{"formula": "SiC6As2H18Cl4", "sg": "#14", "xc": "DD-r2SCANH with spin-orbit coupling", "computed band gap Eg [eV]": 6.88}